Calculated properties

* monoclinic Hf2Zr5MoC4N4 (Cm, No. 8), distant pair: r2SCAN+SOC (remark: doubtful: it includes the strain energy of another functional's geometry) pair interaction energy (negative = attractive) 0.586 eV